Calculated properties

Formula & Symmetry & System & Theory & Remark & Result \\
\hline
titanium(III) nitride (TiN) & Fm-3m & stretched along [111] with all other stress components relaxed to a constant 2 GPa hydrostatic tension, stress and strain in excess of their hydrostatic values & r²SCAN & past the first instability in r2SCAN & minimum Ti–N distance at maximum stress among atoms that are neighbors in the unstrained crystal 2.41 Å; maximum Ti–N bond length at peak stress (bonds as defined in the unstrained crystal) 2.41 Å \\
gaseous Ti(NH2)(NMe2)2 & - & name: amidobis(dimethylamido)titanium & ωB97X-D3(BJ) & - & shortest center-to-ligand Ti-N distance 1.906 Å; longest Ti–N distance from the central atom to a ligand 1.928 Å; smallest ∠(N–Ti–N) 119 degrees; θ_max(N–Ti–N) 121 degrees \\